First-principles data

cubic NaK₂P (F-43m, cubic) by PBEsol → C44 9.38 GPa, νH 0.321, polycrystalline longitudinal elastic wave velocity vl 3.904 km s⁻¹
tetragonal PdMoZr₂ (P4/mmm, tetragonal) by rev-vdW-DF2 → computed E_gap 0.0 eV
rock salt MgSe by LDA → formation energy from the elements -1.3 eV/atom [measured: formation enthalpy = -272 kJ/mol (NaCl type (B1), 298 K)]
orthorhombic PbSnCs₄Sb₄ (I222, orthorhombic) by rev-vdW-DF2 → cell volume per atom 48 Å³ per atom